| compound | symmetry | case | functional | remark | result |
|---|---|---|---|---|---|
| NbAu2 | P6/mmm | Si incorporated on the Au sublattice, sublattice concentration 1/18 | r²SCAN | - | unit cell dimension a 4.632 Å; c lattice constant 2.763 Å; ⟨dNN⟩ (dopant site, 11-fold coordination) 2.831 Å; per-atom volume change ΔV/V0 -0.565 % |
| Pd4Cu3In2 | C2/m | - | r²SCAN | - | electronic DOS in a window of about ±0.4 eV centered on the Fermi energy 0.343 states/eV per atom; Hill shear modulus 31.91 GPa; VRH-averaged elastic modulus E 89.41 GPa; Voigt-Reuss-Hill Poisson ratio ν_VRH 0.401; aggregate compressional wave velocity VP 4.296 km s⁻¹; S-wave velocity of the polycrystalline material 1.746 km s⁻¹ |
| Zr2RuSi2 | Immm | - | PET-OMAD-S (machine-learned potential) | - | volume 16.4 Å3/atom |
| Cu5Zn2Ga | I4/mmm | - | r²SCAN | - | electronic DOS in a window of about ±0.4 eV centered on the Fermi energy 0.263 states/eV per atom |
| GeSeTe | P21/m | atomically thin sheet, number of layers: 2 | rVV10 | - | electronic DOS in a window of about ±0.2 eV centered on the Fermi energy 0.047 states/eV per atom |
| WRuNi2(100) | I-4m2 | 3.7 Å thick film | GAM | - | calculated energy gap 0.00 eV |
| Rh8Al | I4/mmm | - | GGA-PBEsol | without LO-TO splitting | highest phonon wavenumber at q = 0 (without LO–TO splitting) 292 cm⁻¹ |
| 12H-CdI2 | P-3m1 | atomically thin sheet, number of layers: 3 | rev-vdW-DF2 | - | electron affinity 4.28 eV |
| Fe4Rh5Cu(101) | P4/mmm | 8.8 Å thick film | GGA-PBEsol | - | electronic DOS in a window of about ±0.2 eV centered on the Fermi energy 0.997 states/eV per atom; electron spin polarization in an energy window around EF -18.43 %; highest spin moment of any atom 3.240 μ_B |
| Ca3Pd9B2Ge | P-3m1 | Al incorporated on the B sublattice, sublattice concentration 1/4 | PBEsol+DMFT | - | maximum dynamically screened moment of a d shell in the paramagnetic state 0.015 μ_B; maximum instantaneous local moment of a d shell 0.674 μ_B |
| Hf8CN7 | P2/m | neutral vacant N site (site 3 of 5), calculated in a cell of 32 atoms | r²SCAN | - | mean radial displacement of the defect's first coordination shell (positive outward) 0.051 Å; maximum host-atom displacement 0.065 Å |
| LiBaBO3 | P21/c | Ge substituting for B, 1 in 8 | optB86b-vdW | - | calculated maximum gap around the Fermi energy 2.274 eV; calculated E_LUMO − E_HOMO 0.747 eV |